First-principles data

## diamond cubic Si [Fd3̄m], Se-vacancy complex, charge +1, spin 1/2, about Cs symmetry, nucleus: Si with 4 Si at 2.35 to 2.36 Å, 5.92 Å from the atom with the most spin, mean of 2 alike
PBEsol on HSE06 geometries results
net spin on the atom (in its Voronoi cell): 0.017 electrons